{"compound": "MoPdSe₄", "space_group": "P2₁/c", "method": "HSE", "electronic density of states near the Fermi level (within about 0.4 eV) [states/eV per atom]": 0.434}
{"compound": "Ag₂FrRbTe₂", "space_group": "P-3m1", "method": "AM05", "remark": "without LO-TO splitting", "maximum zone-center phonon frequency (no LO-TO splitting) [cm-1]": 133}